Calculated properties

formula  symmetry  method  incompressibility [GPa]  experimental value
C1 Hf4 N2  I4/mmm, no. 139  DFT (LDA)  241  -
Zn2SiO4  Pbam  SevenNet-0 (machine-learned potential)  153  -
Cd1 Hg3 Te4  P-43m, no. 215  DFT (LDA)  47  -
Hf1 O6 Sr2 Ti1  I4/m, no. 87  DFT (PBEsol)  173  -
Al3 Ni2 Ru1  Cmmm, no. 65  PET-OMat-S (machine-learned potential)  171  -
Al1 Cu2 In1 Se4  I-4, no. 82  PET-OMAD-S (machine-learned potential)  65  -
diamond-cubic Ge  Fd-3m  DFT (PBEsol)  68  bulk modulus = 74.9 GPa (diamond, 0 K)
Al1 Ga1 In2 O6  R3, no. 146  SevenNet-0 (machine-learned potential)  176  -
Co2 Fe1 Pt3  P4/mmm, no. 123  MACE-MPA-0 (machine-learned potential)  225  -
Co1 Mn1 Ni1 Pd1  Pmmm, no. 47  DFT (PBE)  152  -
As1 Ga3 P1 Sb1  Cm, no. 8  DFT (PBE)  58  -
Ge1 Si1 Sn2  Pmm2, no. 25  DFT (PBE)  47  -
Zr2Sc4VTe2  Amm2  PET-MAD-S 1.6 (machine-learned potential)  70  -
Hf2TiC3  P-3m1  DFT (PBE)  240  -
Zn3CdO4  Pm-3m  SevenNet-l3i5 (machine-learned potential)  160  -
TaNb3Co8  R3m  SevenNet-0 (machine-learned potential)  202  -